Simulation summary

| compound | symmetry | case | functional | remark | isotropic ⁶³Cu hyperfine coupling a [MHz] |
|---|---|---|---|---|---|
| monoclinic HfO2 | P21/c | Si on Hf's site next to interstitial Cu, charge 0, spin 1/2, about C1 symmetry, nucleus: Cu with 5 O at 2.02 to 2.23 Å, 1 Si at 2.16 Å and 2 Hf at 2.71 to 2.81 Å, part of the defect and with the most spin | r2SCAN on HSE06 geometries | transition-metal guests' couplings missed their lab check; much of the isotropic part may be the PAW potential's error; the orbital term is left out, and may be large | 441 |